Calculated properties

| crystal | space group | method | result |
|---|---|---|---|
| monoclinic C4H7BrINS2 | No. 9 | HSE06+D3 | minimum first-shell distance around S 1.692 angstrom; distance from sulfur to the furthest atom in its first coordination sphere 1.809 angstrom |
| monoclinic Sn2NbSe2S4 | No. 12 | r2SCAN+D3(BJ) | minimum first-shell distance around S 2.507 angstrom; distance from sulfur to the furthest atom in its first coordination sphere 2.633 angstrom |
| Ag4SnSiS6 | Cm | HSE06 | minimum first-shell distance around S 2.087 angstrom |
| monoclinic ordered GaSe0.75S0.25 | No. 8 | r2SCAN+D3(BJ) | minimum first-shell distance around S 2.343 angstrom; distance from sulfur to the furthest atom in its first coordination sphere 2.359 angstrom |